Calculated properties

We ran rev-vdW-DF2 on CH2CHCH2* on Ni/Si-terminated NiSi(111) and found that its d(C_ads–Si_surf), shortest is 1.92 Å, its intra-adsorbate C–H bond length is 1.10 Å and its length of the longest C-C bond within the adsorbed species is 1.54 Å.

When a surface O atom (bonded to H, Ga and In; 0.1 Å below the adsorbate-free surface's top heavy atom) beside reacted hexafluoroacetylacetone (enol) (split into C5HF6O2 (on In and Zn) and H (on O)) on pristine surface of amorphous InGaZnO4 (surface coverage 0.86 nm⁻²) is calculated with r²SCAN ΔSCF on r²SCAN+rVV10 geometries (remark: its lab check passed, but had no case like this; one small patch, and a learned potential made the glass; other products may be lower), the O 1s BE (vs. E_vac of the adsorbate-free surface, one-point calibration to experiment) is 538.63 eV, the O 1s binding energy shift relative to the substrate peak is 2.59 eV, the O 1s initial-state shift vs. the substrate line is 1.48 eV and the relaxation contribution to the O 1s chemical shift with respect to the substrate peak is 1.11 eV.

We ran GGA-PBEsol on the band of the bend of OH bonded to Si (the higher in wavenumber of 2 such; 7 modes per cell) on α-quartz SiO2(0001) with 9.7 geminal silanols per nm² (cell area 1.4 nm²) (remark: not checked against measurements) and found that its IR intensity per cell with the field normal to the surface is 4.1 km/mol.

When bare zinc-blende ZnS(110) is calculated with r²SCAN ΔSCF on r²SCAN+rVV10 geometries (remark: its lab check passed, but had no case like this; its calibration, in a metal, may not carry over), the binding energy E_b of the 2p3/2 level of interior zinc approximately 4 Å deep (with respect to the vacuum level, aligned to one measured peak) is 1027.33 eV.

When C_i–Bi_Si in c-elemental silicon (charge +1, Cs symmetry, local vibrational mode: the 2nd highest of 3, mainly a stretch of Si-C) is calculated with r²SCAN, the harmonic vibrational frequency shift on substituting ¹³C for the defect's ¹²C is -27.8 1/cm and the ²⁸Si→³⁰Si isotope shift of the harmonic frequency for one Si atom 1.74 Å from the defect's C is -7.3 1/cm.

When wolfram (Im-3m, #229) (under uniaxial tension along [221], all other stress components relaxed) is calculated with r²SCAN (remark: not checked against measurements), the ε_eng at peak tensile stress is 27.5 %.

We ran rev-vdW-DF2 on an antiparallel bilayer of PtSe2 on GaSe sliding from AbbA BaC to AbbA CbA stacking (sites lettered from the bottom, anions in capitals, strained to a common lattice) (remark: not checked against measurements) and found that its cell parameter a is 3.747 Å, its change in the electrostatic potential discontinuity, top-side minus bottom-side vacuum is -95.0 mV and its switchable 2D sheet polarization (half the size of the change in dipole per area normal to the plane) is 0.421 pC/m.

When the etch step (*GeH)(*Si)2SiH + HF(g) → (*Si)2SiHF + *GeH2 (HF breaking the Si-Ge dimer bond) on hydrogen-passivated Si0.5Ge0.5(100)-2×1 surface with a single H bonded to every dimer atom (initial d(Si–H) = 1.49 Å, d(Si–Si) = 2.35 and 2.36 Å, d(Si–Ge) = 2.46 Å at the reacting Si, 2.46 Å bond cleaved, 1.22 nm² supercell) is calculated with r²SCAN+rVV10 (remark: its k-points omit Γ, so the gap may be too wide; one random arrangement of the alloy), the E_HOMO − E_vac of the slab before reaction is -5.06 eV and the lowest unoccupied level of the slab relative to the vacuum level before reaction is -3.38 eV.

We ran r²SCAN+rVV10 on MgCp2 adsorbed on bare C54-TiSi2(001) (non-dissociative adsorption, θ = 0.64 nm⁻²) (remark: partly dissociated, with a bond stretched by over 18%; the thin slab distorts; the surface is metastable, as it has a lower form) and found that its Bader net charge on the adsorbed molecule or its fragments is 0.03 e and its ΔΦ is -0.15 eV.

We ran harmonic transition-state theory on RPBE//rev-vdW-DF2 on the reaction AlCpI* → Al(Cp)* + I* on Al-terminated Al3Ta(110) and found that its log₁₀ of the forward rate constant k_f (s⁻¹) at 200 °C is 10.9, its log₁₀ of the forward rate constant k_f (s⁻¹) at 300 °C is 11.2, its log₁₀ of the forward rate constant k_f (s⁻¹) at 400 °C is 11.5 and its log10 of the reverse rate constant in s⁻¹ at 300 °C, per site at unit coverages is 12.2.

When one CH4 molecule in methylated silica glass (SiCOH) with equal numbers of methyl groups and Si atoms (simulation cell Si22C22O33H66) is calculated with rev-vdW-DF2 on r²SCAN+rVV10 geometries (remark: not checked against measurements; the glass is a bond-switching model), the ΔE_sol (free gas → lowest-energy site, negative if exothermic, median over 5 cells) is -0.23 eV.

When CFCOH/Cu(111) is calculated with r²SCAN+rVV10//rev-vdW-DF2 (remark: the same calculation in rev-vdW-DF2 missed its lab check on binding energies), the ΔG_ads (harmonic approximation, 200 °C, 10 Pa) is -1.82 eV, the ΔG_ads (harmonic approximation, 300 °C, 10 Pa) is -1.54 eV and the ΔG_ads (harmonic approximation, 400 °C, 10 Pa) is -1.26 eV.